DFT results

[HSE06 hybrid DFT] BaCaSi2Zn2 [P-3m1], keeping the BaCaZn2Ge2 lattice: calculated band gap = 0.00 eV
[DFT (PBEsol)] Na2PRb [Fm-3m]: conduction-band effective mass = 0.11 mₑ
[PET-OMat-S (machine-learned potential)] EuLaPd2Sb2 [P-3m1] (remark: without LO-TO splitting): highest-frequency Γ mode without LO–TO splitting = 183 cm⁻¹
[r2SCAN meta-GGA] PbS3Sr2 [P-3m1]: conduction-band effective mass = 0.35 mₑ
[HSE06 hybrid DFT] RhRu3 [Pmm2] (remark: doubtful: it includes the strain energy of another functional's geometry): formation energy per atom = 0.02 eV/atom
[DFT-LDA] Pd5SeZn [P4/mmm] (remark: doubtful: it includes the strain energy of another functional's geometry): formation energy per atom = -0.30 eV/atom
[DFT (PBEsol)] ZnSiO3 (zinc metasilicate) [Amm2]: Hill-averaged shear modulus GH = 43.80 GPa, polycrystalline Young's modulus (Hill) = 115.9 GPa, ν_VRH = 0.323, polycrystalline longitudinal sound velocity = 6.811 km s⁻¹, polycrystalline shear wave velocity = 3.482 km s⁻¹
[DFT (PBEsol)] AgO2Sr [C2/m], uniaxial strain ∥ [001]: -1.2% (remark: doubtful): static relative permittivity = 19.3
[vdW-DF] HfMo2O8 (hafnium molybdate) [P-3m1], (0001) in-plane biaxial strain of -1.2% (remark: doubtful: it relaxed to a cell whose proportions differ from the given one's by over 8%): calculated band gap = 3.09 eV
[HSE06 hybrid DFT] Cs2S4SnTh [P2/m]: average distance from the Cs site to its 6 nearest neighbors = 3.526 Å
[DFT-LDA] AlBO4Zn [I-4], at 12 gigapascals: relative permittivity εr (electronic contribution, averaged over directions) = 3.139, static refractive index n(0) averaged over directions = 1.772, ne − no = -0.002
[DFT (PBEsol)] La2O5Se [Aem2], at 4 gigapascals (remark: without LO-TO splitting): highest-frequency Γ mode without LO–TO splitting = 804 cm⁻¹
[HSE06 hybrid DFT] Au4SbSr [F-43m]: formation energy per atom = -0.41 eV/atom
[DFT-LDA] double perovskite Ba2LuO6Sb: average volume per atom = 14.1 Å3/atom
[r2SCAN meta-GGA] GaHS [P-6m2]: average volume per atom = 12.0 Å3/atom
[r2SCAN+D3(BJ)] Cl2FOP [P21/c], at 2 gigapascals: lowest optical-branch frequency at the BZ center (negative for an imaginary mode) = 37.89 cm⁻¹
[DFT (PBEsol)] BeMgS4Zn2 [P-42m], (100) in-plane biaxial strain of -1% (remark: without LO-TO splitting): highest-frequency Γ mode without LO–TO splitting = 508 cm⁻¹
[evGW@r2SCAN] Ba2BrH3 [P-3m1] (remark: doubtful: differences from other cells or methods may come from unequal k-meshes, smearings or other settings): calculated lowest direct bandgap = 4.777 eV
[optB88-vdW] Br2ClK3 [P-3m1], at 1.5 gigapascals: calculated lowest direct bandgap = 4.721 eV
[optB86b-vdW] CoIr5 [P4/mmm]: total magnetic moment per atom = 0.00 μ_B/atom
[PBEsol+DMFT] Hf2Mo [Cmcm], +2% [010] uniaxial strain, lateral dimensions fixed: largest long-lived d-shell local moment in the paramagnetic state = 0.188 μB, largest instantaneous d-shell magnetic moment = 1.725 μB, mass enhancement m*/m = 1.070
[PET-OMAD-S (machine-learned potential)] Ag2CaP2Sr [P-3m1]: formation energy per atom = -0.79 eV/atom
[r2SCAN meta-GGA] PdY [Cmcm]: average volume per atom = 22.3 Å3/atom
[PET-OMat-S (machine-learned potential)] AsNiSc [F-43m]: lowest optical-branch frequency at the BZ center (negative for an imaginary mode) = 205.2 cm⁻¹, mean phonon thermal conductivity κph at a temperature of 300 K = 14.02 W/m·K, directionally averaged lattice thermal conductivity at 300 K without isotope scattering = 14.45 W/m·K
[r2SCAN+rVV10+SOC] AlAsGa2Sb2 [Imm2]: average volume per atom = 26.5 Å3/atom
[r2SCAN+D3(BJ)] La4O2TeS3 [Cm]: conduction-band effective mass = 0.52 mₑ
[HSE06 hybrid DFT] Zr4W [I4/m]: density of states within about 0.2 eV of the Fermi energy = 0.922 states/eV per atom
[DFT (PBEsol)] CsScSe2 [C2/c]: relative permittivity εr (electronic contribution, averaged over directions) = 4.136, static refractive index n(0) averaged over directions = 2.034
[DFT (PBEsol)] WP2 (tungsten diphosphide) [Immm]: electron-phonon interaction constant lambda = 0.740, electron mean free path at 300 K = 3.474 nm
[DFT (PBEsol)] Sn2Ge4Se2TeS3 [Cm]: formation energy per atom = -0.28 eV/atom
[r2SCAN meta-GGA] B2CIr2La [I4/mmm]: formation energy per atom = -0.66 eV/atom
[revTPSS] MAX-phase CGeV2, at 3 gigapascals: average volume per atom = 11.4 Å3/atom